First-principles data

Within PBE0-D3(BJ)//ωB97X-D3(BJ), the gas-phase dissociative ionization e⁻ + SiF(NMe2)3 → SiF(NMe2)2⁺ + NMe2 + 2 e⁻ (remark: not checked against measurements) is found to have a thermochemical threshold at 0 K of 10.05 eV.
the gas-phase reaction ZnH2 → ZnH + H was studied in ωB97M(2)//PBE0-D3(BJ), where its bond dissociation energy at 298 K (as an enthalpy) equals 332.9 kJ mol⁻¹.